DFT results

With r2SCAN+SOC, we obtain for free carriers (electrons) in rubidium metaborate (RbBO2) (space group R-3c) a thermopower at 300 K for a doping level of 1e+18 cm⁻³ of -415 μV/K, a thermopower at 300 K for a doping level of 1e+19 cm⁻³ of -224 μV/K and a thermopower at 300 K for a doping level of 1e+20 cm⁻³ of -74 μV/K.
With r2SCAN+SOC, we obtain for free carriers (electrons) in BiLaO4 (space group P21/c) a peak relaxation-time-normalized power factor at 300 K of 3.0 ×10¹⁰ W/(m K² s), a peak relaxation-time-normalized power factor at 600 K of 8.1 ×10¹⁰ W/(m K² s) and a peak relaxation-time-normalized power factor at 900 K of 14 ×10¹⁰ W/(m K² s).
Calculations on Y3Ru2Ge3 (space group Cmcm) with r²SCAN yield a square root of the mean-square Fermi velocity of 0.30 ×10⁶ m/s, an electron–phonon coupling-weighted log-average phonon energy ħω_log of 15 meV, a λ-weighted rms phonon frequency √⟨ω²⟩ of 18 meV, a λ⟨(ħω)²⟩ of 110 meV², a phonon energy at which the cumulative electron-phonon coupling λ(ω) reaches half its total of 16 meV and a highest phonon energy ħω_max of 34 meV.
With r²SCAN, we obtain for thallium indium disulfide-III a square root of the per-axis mean-square displacement (MSD) of Tl at 0 K of 0.047 Å, a square root of the per-axis mean-square displacement (MSD) of In at 0 K of 0.042 Å and a square root of the per-axis mean-square displacement (MSD) of S at 0 K of 0.056 Å.
With PBEsol+SOC, we obtain for ordered TiSb0.5P0.5 (space group P63/mmc) a resistivity at 300 K with current parallel to a of 34 μΩ cm and a c-axis resistivity at 300 K of 28 μΩ cm.
Calculations on hafnium oxysulfide (HfOS) (space group P213) with r²SCAN yield a square root of the per-axis mean-square displacement (MSD) of Hf at 0 K of 0.028 Å, a square root of the per-axis mean-square displacement (MSD) of O at 0 K of 0.053 Å and a square root of the per-axis mean-square displacement (MSD) of S at 0 K of 0.045 Å.
With r2SCAN+rVV10, we obtain for Sc2TeS2 (space group Immm) an average frequency weighted by the Sc partial VDOS of 201 cm-1, an average frequency weighted by the Te partial VDOS of 92 cm-1 and an average frequency weighted by the S partial VDOS of 243 cm-1.
Calculations on C9H6N12S4Zn4 (space group R3m) with r2SCAN+rVV10 and r2SCAN yield a wavenumber of the most intense infrared band of 2145 cm-1, an integrated intensity of the strongest infrared absorption band of 3676 km/mol, a total infrared intensity of 8449 km/mol and a highest polar LO phonon frequency of 3251 cm-1.
Calculations on Ca3Pd (space group Pnma) with r²SCAN yield a square root of the per-axis mean-square displacement (MSD) of Ca at 298 K of 0.133 Å and a square root of the per-axis mean-square displacement (MSD) of Pd at 298 K of 0.153 Å.
Calculations on In2RhS4 (space group Imma) (at 600 K) with r²SCAN yield a force from third-order IFCs as % of that from second-order IFCs at classical thermal displacements of 27, a % of heat-carrying phonon scattering from 4ph processes of 10 and a tunnelling contribution as a percentage of thermal conductivity of 13.
Calculations on magnesium germanium nitride (MgGeN2) (space group Cm) with r²SCAN yield a F_vib(50 K) of 82 meV per atom, a F_vib(100 K) of 82 meV per atom, a F_vib(200 K) of 76 meV per atom, a F_vib(298 K) of 65 meV per atom, a F_vib(600 K) of -3 meV per atom and a F_vib(1000 K) of -147 meV per atom.
Calculations on positive charge carriers (holes) in F2H4N2Sn (space group C2/m) with r2SCAN+SOC yield a thermopower at 300 K for a doping level of 1e+18 cm⁻³ of 696 μV/K, a thermopower at 300 K for a doping level of 1e+19 cm⁻³ of 497 μV/K, a thermopower at 300 K for a doping level of 1e+20 cm⁻³ of 301 μV/K and a thermopower at 300 K for a doping level of 1e+21 cm⁻³ of 114 μV/K.